Simulation summary

Sr3SiCl2 (space group C2/m), sulfur at the chlorine position (S(Cl)), substitution level 1/10
functional: r2SCAN
unit cell dimension a: 7.612 Å
lattice parameter b: 13.54 Å
unit-cell parameter c: 4.436 Å
⟨d_NN⟩ (dopant site, 6-fold coordination): 3.056 Å
change in average atomic volume: -1.291 %

cubic perovskite BaMoO3 (space group Pm-3m)
functional: r2SCAN
unit cell dimension a: 4.037 Å
experiment: a = 4.04 Å (perovskite type)